## amorphous In2O3, In atom (neighbours O at 2.13, 2.15, 2.16 and 2.17 Å; H at 1.89 Å; nearest metal In at 3.25 Å; 1.89 Å from the defect) at an O vacancy holding two H (charge 0; as two H on metals; the missing O was bonded to 4 In; nearest metals In at 2.1 Å, In at 2.4 Å, In at 2.7 Å, In at 2.8 Å and In at 3.5 Å)
LAK ΔSCF on r²SCAN geometries results
remark: not checked against measurements; a learned potential made the glass; includes a lasting rearrangement of the glass
In 3d core-level binding energy shift relative to the In average in the defect-free film: 0.57 eV